Simulation summary

crystal, symmetry, method, result, expt.
tetragonal Cs2Zr9Ru12Al5Sb2, "P-4m2, No. 115", r²SCAN, cell volume per atom 22 Å^3/atom, -
tetragonal Y2AlThN4H, "I4/mcm, No. 140", r²SCAN, net spin moment 0.0 Bohr magnetons per atom, -
monoclinic Ga5TiO9F, "C2/m, No. 12", rev-vdW-DF2, cell volume per atom 11 Å^3/atom, -
β-NaVO3, "Pnma, No. 62", r2SCAN+rVV10, ΔEf -2.5 eV atom⁻¹, NaVO3 (C2/c): formation enthalpy = -1145.8 kJ/mol (298 K)